[r²SCAN] Si3Ge:Ga (P-4m2, [Ga] = 2.5×10²⁰ cm⁻³, 0.694% of Si sites), long-range-ordered alloy, q = 0 dopant with periodic images, nearest neighbors 2 Si and 2 Ge, r2SCAN lattice of the undoped host, site point group mm2 (remark: not checked against measurements; another form is close in energy, and other methods may prefer it): lattice strain along c if the cell were freed = 0.061 %, lattice strain perpendicular to c if the cell were freed = 0.004 %, linear lattice strain per dopant density = 0.92 Å³, calculated change in the band gap from the dopants' lattice strain alone = -0.001 eV